Al50N50 glass, Ta substitutional on Al (Ta_Al)
functional: HSE06 hybrid DFT
remark: this method missed its lab check in oxides; a learned potential made the glass; only 3 of 6 sites gave a value
site-to-site standard deviation of the vertical transition level (-1 → 0) relative to the valence band maximum: 0.14 eV

Se58Ge23Te19 glass
functional: r2SCAN with HSE06's shift
remark: a learned potential made the glass; this method failed a lab check: Tauc gap, between like materials
calculated Tauc optical gap: 1.273 eV

O66.67Si16.67Zr16.67 glass, Ti substitutional on Zr (Ti_Zr), mean over sites
functional: r2SCAN meta-GGA
remark: the same calculation in HSE06 failed its lab check; a learned potential made the glass
trap level Et − Ev (+/0): 0.06 eV
trap level Et − Ev (0/−): 3.84 eV
trap level Et − Ev (−/2−): 4.46 eV

SiO2-Al2O3 glass (molar ratio 88.3:11.7)
functional: r2SCAN+rVV10
remark: a learned potential made the glass
mass density ρm: 2.32 g/cc